Compound & Symmetry & Case & Functional & Remark & Direct non-radiative multiphonon capture cross-section for electrons at 300 K, defect initially in charge state +4 [cm²] & Direct non-radiative multiphonon capture cross-section for electrons at 150 K, defect initially in charge state +4 [cm²] & Direct non-radiative multiphonon capture cross-section for electrons at 450 K, defect initially in charge state +4 [cm²] & Direct multiphonon rate coefficient for electron capture at T = 300 K into the defect with initial charge q = +4 [cm³/s] & E$_a$ of the electron capture cross section around 300 K, defect initially in charge state +4 [eV] \\
\hline
indium gallium zinc oxide (InGaZnO$_4$) & P2/m, No. 10 & Re on the Ga site, cation-ordered structure, total magnetic moment 0 μB for q = +4 and 1 μB for q = +3 & HSE06 + one-dimensional multiphonon theory & from an extrapolated curve; other routes probably dominate; such values missed their lab check badly, and real capture can be far faster & 1.2e-20 & 1.1e-21 & 1.2e-19 & 2.9e-13 & 0.13 \\